rhombohedral ScCu$_3$AuSn (R3m) by DFT (r2SCAN) (remark: doubtful: the cell and its end members may not have kept one structure) -> energy of mixing from ScCu4Sn and ScAu4Sn in the F-43m structure -35.23 meV/atom
ScCu2Au2Sn (Imm2) by GAM (remark: doubtful: the cell and its end members may not have kept one structure) -> energy of mixing from ScCu4Sn and ScAu4Sn in the F-43m structure -10.20 meV/atom